First-principles data

the gas-phase reaction Ca(MeCp)2 → Ca(MeCp) + MeCp | ωB97M-V//PBE0-D3(BJ) (remark: not checked against measurements) | ΔH_diss(298 K) of the bond 386.4 kJ mol⁻¹ | ΔGr at 298 K and 1 bar 330 kJ mol⁻¹ | ΔGr at 500 K and 1 bar 289 kJ mol⁻¹ | ΔGr at 700 K and 1 bar 248 kJ mol⁻¹
gas-phase reaction WCl3(NH2)3 → WCl3(NH2)2 + NH2 | r2SCAN-D4//PBE0-D3(BJ) (remark: not checked against measurements) | ΔH_diss(298 K) of the bond 217.8 kJ mol⁻¹
gas-phase reaction SiF → Si + F | r2SCAN-D4//PBE0-D3(BJ) | ΔH_diss(298 K) of the bond 584.8 kJ mol⁻¹
the gas-phase reaction SnMe3(Me-amd) → SnMe2(Me-amd) + Me, Me-amd: N,N'-dimethylacetamidinato | PBE0-D3(BJ) | ΔH_diss(298 K) of the bond 275.3 kJ mol⁻¹ | reaction entropy at 298 K and 1 bar 175 J/(mol K)
the gas-phase reaction BCl2(NEtMe) → BCl2 + NEtMe | CCSD(T)//PBE0-D3(BJ) (remark: not checked against measurements) | ΔH_diss(298 K) of the bond 523.2 kJ mol⁻¹
gas-phase reaction Ti(C5Me5)F3 → Ti(C5Me5)F2 + F | ωB97M(2)//PBE0-D3(BJ) | ΔH_diss(298 K) of the bond 540.9 kJ mol⁻¹
the gas-phase reaction Pd(dmamp)2 → Pd(dmamp) + dmamp, dmamp: 1-dimethylamino-2-methyl-2-propoxo | PBE0-D3(BJ) (remark: not checked against measurements) | ΔH_diss(298 K) of the bond 381.5 kJ mol⁻¹ | reaction entropy at 298 K and 1 bar 257 J/(mol K)
gas-phase reaction GaCl2(NH2) → GaCl2 + NH2 | ωB97M(2)//PBE0-D3(BJ) (remark: not checked against measurements) | ΔH_diss(298 K) of the bond 369.9 kJ mol⁻¹
the gas-phase reaction Si(OMe)3(OiPr) → Si(OMe)2(OiPr) + OMe | CCSD(T)//PBE0-D3(BJ) (remark: not checked against measurements) | ΔH_diss(298 K) of the bond 525.9 kJ mol⁻¹
the gas-phase reaction Ti(CH2SiMe3)(NMe2)3 → Ti(NMe2)3 + CH2SiMe3 | ωB97M-V//PBE0-D3(BJ) (remark: unsure, as CCSD(T) disagrees) | ΔH_diss(298 K) of the bond 273.9 kJ mol⁻¹ | ΔGr at 298 K and 1 bar 211 kJ mol⁻¹ | ΔGr at 500 K and 1 bar 167 kJ mol⁻¹ | ΔGr at 700 K and 1 bar 124 kJ mol⁻¹
gas-phase reaction Y(iBu)Cl2 → YCl2 + iBu | ωB97M-V//PBE0-D3(BJ) (remark: not checked against measurements) | ΔH_diss(298 K) of the bond 288.9 kJ mol⁻¹ | ΔGr at 298 K and 1 bar 235 kJ mol⁻¹ | ΔGr at 500 K and 1 bar 195 kJ mol⁻¹ | ΔGr at 700 K and 1 bar 156 kJ mol⁻¹
gas-phase reaction GaH3(CO) → GaH3 + CO | ωB97M(2)//PBE0-D3(BJ) (remark: this method missed its lab check) | ΔH_diss(298 K) of the bond 31.1 kJ mol⁻¹
gas-phase reaction MoCp(allyl)(CO)2 → Mo(allyl)(CO)2 + Cp | ωB97M(2)//PBE0-D3(BJ) (remark: not checked against measurements; far from the other functionals; a ground state's spin is unsure) | ΔH_diss(298 K) of the bond 517.3 kJ mol⁻¹
the gas-phase reaction MoF5Cl → MoF5 + Cl | ωB97M-V//PBE0-D3(BJ) | ΔH_diss(298 K) of the bond 180.5 kJ mol⁻¹ | ΔGr at 298 K and 1 bar 135 kJ mol⁻¹ | ΔGr at 500 K and 1 bar 104 kJ mol⁻¹ | ΔGr at 700 K and 1 bar 74 kJ mol⁻¹
gas-phase reaction RuBr → Ru + Br | CCSD(T)//PBE0-D3(BJ) (remark: not checked against measurements; spin-orbit coupling is treated only roughly; the program warned about an electronic state) | ΔH_diss(298 K) of the bond 294.4 kJ mol⁻¹
the gas-phase reaction Ba(OEt)2 → Ba(OEt) + OEt | CCSD(T)//PBE0-D3(BJ) (remark: not checked against measurements) | ΔH_diss(298 K) of the bond 384.1 kJ mol⁻¹